PBEsol gives a (001)-oriented surface of F4 Na1 V1 [P2_1/c] (slab thickness = 7.3 Å) an ionization energy of 4.0 eV.
PET-OMat-S (machine-learned potential) predicts that Co1 Ni2 Pt1 Rh4 [Cm] has a transverse speed of sound in a polycrystal of 2.972 km/s and an elastic Debye temperature of 416.2 K.
SCAN gives a (110)-oriented surface of Bi1 Ga2 P1 [I-42d] (slab thickness = 8.3 Å) an electron affinity of 3.9 eV.
PBEsol predicts that K3 Nb1 O2 S2 [Fmm2] has a bulk modulus of 16 GPa.
PBEsol predicts that a (001)-oriented surface of monoclinic AlNbO4 [C2/m] (slab thickness = 6.2 Å) has an ionization energy of 6.9 eV.
HSE12s gives As1 Ba2 [Pnma] a density of states within about 0.4 eV of the Fermi level of 0.629 states/eV per atom.
HSEsol predicts that the (010) surface of Li2PbO3 [C2/c] (13.9 Å film) has an electron affinity of 3.8 eV.
r2SCAN gives a (11-20)-oriented surface of Cr1 Fr1 Se2 [R3m] (slab thickness = 7.7 Å) an electron affinity of 2.2 eV.
PBEsol predicts that a (100)-oriented surface of Ni8 Pt1 [I4/mmm] (slab thickness = 7.5 Å) has a density of states within about 0.2 eV of the Fermi level of 1.669 states/eV per atom, a spin polarisation near the Fermi level of -79.91 % and a largest spin moment on one atom of 0.820 μB.
PBEsol gives In2 Ta1 Ti3 [P4/mmm] a density of states within about 0.4 eV of the Fermi level of 0.884 states/eV per atom.
r2SCAN predicts that a (111) film of Hf2Co6B (about 9 Å thick (on the ordered crystal's own axes), with Fe for the outermost Co) has a work function of 4.7 eV.
HSE06 gives Li3 O4 Ta1 [I-43m] a formation energy of -2.6 eV/atom.
PET-OMat-S (machine-learned potential) gives As1 C2 Ga1 Mn4 [P-6m2] (remark: without LO-TO splitting) a highest zone-center phonon frequency of 582 cm-1.
LDA gives B1 In1 Sb2 [P3m1] a density of states within about 0.4 eV of the Fermi level of 0.245 states/eV per atom.
PBEsol gives Te substituting for P (Te_P) (site 2 of 6) in As2 Mo3 P6 W1 [Cm] (1-in-18 replacement) a density of states within about 0.4 eV of the Fermi level of 0.200 states/eV per atom.
sX-LDA gives Rh substituting for Zr (Rh_Zr) (8-fold site) in Ge1 O8 Zr3 [I-42m] (1-in-6 replacement) a computed gap between filled and empty levels of 1.690 eV, a net spin moment of the cell of 1 μB and a largest spin moment on one atom of 0.859 μB.
r2SCAN gives Cu1 P4 [P2_1/c] a formation energy of -0.1 eV/atom.
r2SCAN+D3(BJ)-ATM predicts that a sheet of NbMo2Se6 [Cm] (2 layers) has a density of states within about 0.2 eV of the Fermi level of 0.439 states/eV per atom.
HSE06 gives a (10-10)-oriented surface of Ge2 Si1 [P-3m1] (6.8 Å layer with hydrogen surface passivation) a computed smallest direct gap of 2.137 eV.
rev-vdW-DF2 predicts that a (010)-oriented surface of As1 Ba1 F1 [C2/m] (slab thickness = 4.5 Å) (remark: doubtful: it includes the strain energy of another functional's geometry) has a surface energy of 0.5 J/m2.
r2SCAN predicts that Mg2NbIn [P4/mmm] has a density of states within about 0.4 eV of the Fermi level of 0.361 states/eV per atom.
SCAN+rVV10 predicts that a (010)-oriented surface of Fe1 Sb1 Se1 [P2_1/c] (slab thickness = 12.1 Å) has an ionization energy of 4.8 eV.
PBEsol+DMFT gives Ru1 Zn3 [I4/mmm] a computed band gap of 0.0 eV.
PBEsol predicts that Mg3TiRh4 [R-3m] has a lowest optical phonon at the zone centre (negative if imaginary) of 116.7 cm⁻¹.
r2SCAN gives a (110)-oriented surface of Ca2 Mg1 Sr2 [I4/mmm] (slab thickness = 8.8 Å) a surface energy of 0.5 J/m2.
HSE06 predicts that a (100)-oriented surface of Cd4 Pb1 Te5 [Imm2] (slab thickness = 6.9 Å) has a mean distance to the nearest neighbour of 2.844 Å, a distance between the film's outermost nuclei of 5.301 Å and a shortest distance between two atoms of 2.805 Å.
HSE06 predicts that the (101) surface of Ca3Al2O6 [I4/mmm] (7.2 Å film) has a mean distance to the nearest neighbour of 1.948 Å, a distance between the film's outermost nuclei of 6.946 Å and a shortest distance between two atoms of 1.750 Å.
r2SCAN predicts that a (010)-oriented surface of Al1 Ga3 N4 [Cm] (slab thickness = 4.7 Å) has a mean distance to the nearest neighbour of 1.853 Å, a distance between the film's outermost nuclei of 3.264 Å and a shortest distance between two atoms of 1.791 Å.
r2SCAN gives Ta substituting for Ag (Ta_Ag) in α′-Ag3In (1-in-24 replacement) a lattice constant a of 4.187 Å, a mean distance from the doped site to its 12 nearest neighbours of 2.961 Å and a change in volume per atom of 0.144 %.
MACE-MPA-0 (machine-learned potential) predicts that Al1 B1 Fe6 Ga1 [P-6] has an elastic Debye temperature of 456.8 K.
HSE06 gives TaSn2 [I4/mcm] a computed band gap of 0.0 eV.
HSE06 gives C1 Ta1 W1 [P-3m1] an elastic constant C33 of 580.4 GPa, an elastic constant C44 of 169.3 GPa and a Poisson's ratio (Hill average) of 0.256.